Calculated properties

* TiNbN2 (space group P4/mmm): r²SCAN worst-axis ρ0λ 5.15 ×10⁻¹⁶ Ω m²
* Ir2 La1 Mg5 (space group Immm): r²SCAN worst-axis ρ0λ 21.9 ×10⁻¹⁶ Ω m²
* Au3 Ta1 (space group Pmmn): r²SCAN worst-axis ρ0λ 32.5 ×10⁻¹⁶ Ω m²
* Cu1 Ta1 Te2 (space group P2_1/m): r²SCAN worst-axis ρ0λ 71.6 ×10⁻¹⁶ Ω m²
* Sc4AuAlC2 (space group P-6m2): r²SCAN worst-axis ρ0λ 113 ×10⁻¹⁶ Ω m², transport spin polarization Pt -12 %
* In1 Ir4 La8 (space group C2/m): r²SCAN worst-axis ρ0λ 40.6 ×10⁻¹⁶ Ω m²
* Pd9PtCu2 (space group P4/mmm): r²SCAN worst-axis ρ0λ 9.08 ×10⁻¹⁶ Ω m², transport spin polarization Pt 21 %
* Mg2Ag4Ga5 (space group Immm): r²SCAN worst-axis ρ0λ 16.2 ×10⁻¹⁶ Ω m²
* Ag1 Mg1 Te2 (space group Amm2): r2SCAN+rVV10 worst-axis ρ0λ 68.6 ×10⁻¹⁶ Ω m²
* Mg2Au3 (space group I4/mmm): r²SCAN worst-axis ρ0λ 13.7 ×10⁻¹⁶ Ω m²
* O4 Se3 Yb4 (space group C2/m): r²SCAN worst-axis ρ0λ 149 ×10⁻¹⁶ Ω m², transport spin polarization Pt 51 %
* O1 Sb1 Sc4 Sn1 (space group Cmcm): r²SCAN worst-axis ρ0λ 32.6 ×10⁻¹⁶ Ω m²
* MnCu2Au2 (space group C2/m): r²SCAN worst-axis ρ0λ 11.2 ×10⁻¹⁶ Ω m², transport spin polarization Pt 43 %
* NiMnTeS (space group R3m): r2SCAN+rVV10 worst-axis ρ0λ 522 ×10⁻¹⁶ Ω m²
* ScCo2Ni4 (space group I4/mmm): r²SCAN worst-axis ρ0λ 11.5 ×10⁻¹⁶ Ω m², transport spin polarization Pt 29 %
* Sr2Ni4SnSb3 (space group P-4m2): r²SCAN worst-axis ρ0λ 26.1 ×10⁻¹⁶ Ω m²